According to r2SCAN shifted to the HSE06 gap, ReCs2ClF6 [C2/m] has a n (λ = 589 nm, E nearly ⊥ bc) of 1.53, a refractive index along the b axis at 589 nm of 1.58 and a 589 nm refractive index for polarization 5° off the c-axis of 1.59.